Task: estimate the r2SCAN ΔSCF on r2SCAN+rVV10 geometries result for a surface Si atom (bonded to 3 Si, and to Al of the adsorbate; 0.3 Å below the adsorbate-free surface's top heavy atom) beside intact adsorbed Al(NMe2)3 on bare Si(100), with buckled dimers (p(2×2)) (coverage 0.85 per nm²) (remark: its lab check passed, but had no case like this).
Answer: Si 2p3/2 BE (vs. E_vac of the adsorbate-free surface, one-point calibration to experiment) 103.98 eV, ΔBE(Si 2p3/2) vs. the substrate peak -0.27 eV, initial-state component of the Si 2p3/2 binding energy shift with respect to the substrate line -0.32 eV and final-state contribution to the Si 2p3/2 core-level shift relative to the substrate peak 0.05 eV